Within r2SCAN, SrPtCuGe2 (I-4m2) is found to have an absolute value of the nuclear quadrupole coupling constant of copper of 4.44 MHz, a frequency of the uppermost Cu NQR line of 2.22 MHz, a zz component of the Ge electric-field-gradient tensor in its principal axis system of 7.07 ×10²¹ V/m², a Ge quadrupolar asymmetry parameter ηQ of 0.13, an absolute value of the nuclear quadrupole coupling constant of germanium of 33.5 MHz and a frequency of the uppermost Ge NQR line of 5.58 MHz.